Simulation summary

1. Bi adatom defect in free-standing monolayer MoS₂ (2H phase): HSE06 (remark: such sites, shapes and spins missed their lab check) distance from Bi to the nearest S atom, charge state q = -1 2.42 Å, height of the Bi atom above the outermost atomic plane (q = -1) 2.45 Å, Bader (QTAIM) charge of the Bi atom, q = -1 0.06 e